Calculated properties

## stibivanite-2M (Sb2VO5), FM
mTASK results
net magnetic moment μ: 0.12 μB/atom

## SrCa4Ag5 [#123]
r²SCAN results
cell volume per atom: 26.0 Å³ per atom